Computed values

crystal & symmetry & system & observed & functional & remark & magnetic moment [μB per atom] \\
\hline
rhombohedral AlCrF6 & R-3, no. 148 & - & - & PBEsol+U+SOC & - & 0.4 \\
Ba4MnZn3Ge4 & I-42m & - & - & HSEsol & - & 0.4 \\
OsHBr6 & C2/m & at 2 GPa & - & TASK & - & 0.0 \\
CsOsF6 & R-3m & +2.4% shear strain between [1-100] and [11-20] & - & HSE12s & - & 0.4 \\
trigonal VMgCaI6 & P312, no. 149 & - & - & r2SCAN+D3(BJ)-ATM & - & 0.3 \\
hexagonal VHfS2Te2 & P-6m2, no. 187 & - & - & SCAN & - & 0.2 \\
rhombohedral FeVO3 & R3, no. 146 & - & FeVO3 (phase not stated): saturation moment per atom 0.03 μB (4.2 K, at 11 kG, weak net moment, vibrating coil magnetometer) & PBEsol & - & 0.2 \\
rhombohedral Fe2AgIO6 & R3, no. 146 & - & - & r2SCAN+rVV10 & - & 0.0 \\
hexagonal vanadium monoselenide & P6_3/mmc, no. 194 & -2.4% biaxial strain in the (0001) plane, other dimensions held & - & r²SCAN & not the ground state & 1.5 \\
monoclinic Ga2Fe2Ge & C2/m, no. 12 & - & - & PBEsol & not the ground state & 0.5 \\
tetragonal Pt2RuV & P4/mmm, no. 123 & - & - & BLYP & - & 0.1 \\
Zr2Cu3Si & R-3m & - & - & HSE06 & - & 0.4 \\
cubic BiFePbSrO6 & F-43m, no. 216 & on the lattice of SrPbFeNbO6 & - & r²SCAN & - & 0.5 \\
Na4Ni3Pd3 & Cm & - & - & LDA & - & 0.1 \\
tetragonal RhPrSi & P4/nmm, no. 129 & - & - & r²SCAN & 4f moments left out & 0.1 \\
rhombohedral ScGdO2 & R-3m, no. 166 & at 8 GPa & - & HSE06 & - & 1.8 \\